[optB86b-vdW] ThBi (Pm-3m): electronic DOS in a window of about ±0.2 eV centered on the Fermi energy = 1.087 states/eV per atom, Fermi velocity averaged over the Fermi surface = 3.755 10⁵ m/s, polycrystalline shear modulus in the Voigt-Reuss-Hill approximation = 30.48 GPa, VRH Young's modulus = 81.09 GPa, C11 = 111.5 GPa, C12 = 63.64 GPa
[r2SCAN] Zn3Hg3S4Te2 (P3m1): D_calc = 6.390 g/cm^3, avg. NN distance rNN = 2.490 Å, cell parameter a = 4.117 Å, cell length c = 20.91 Å, mean bond length between the Zn site and its 4 nearest neighbours = 2.481 Å
[PET-OMat-S (machine-learned potential)] In3Al2P3As2 (R3m), at 4 GPa: mean atomic volume = 23.8 A^3/atom
[PET-OMat-S (machine-learned potential)] tetragonal Cu2InNi2Sc (P-4m2): polycrystalline shear modulus in the Voigt-Reuss-Hill approximation = 52.08 GPa, VRH Young's modulus = 136.7 GPa, C11 = 197.9 GPa, C12 = 71.97 GPa, C13 = 94.78 GPa, C33 = 173.8 GPa